When OsSbP (Pmn21) is calculated with r²SCAN, the calculated band gap is 0.53 eV.